According to DFT (PBEsol), SnSiGe2 in R3m (-1% biaxial strain in the (10-10) plane) has a density of states within about 0.2 eV of the Fermi level of 0.066 states/eV per atom, an energy relative to the unstrained cell of 2.238 meV/atom and a mean in-plane stress, positive in tension of -1.343 GPa.